Calculated properties

| compound | system | functional | remark | trap energy ET − EV for the +1/0 transition, with respect to the a-ZrO2 valence band [eV] |
|---|---|---|---|---|
| an O vacancy near the interface of amorphous ZrO2 on amorphous Al2O3 | 3.1 Å into the amorphous Al2O3 from interface 2, at a site bonded to 3 Al | TASK | one site in one model; a metastable level in HSE06; the same calculation in HSE06 missed its lab check | 3.72 |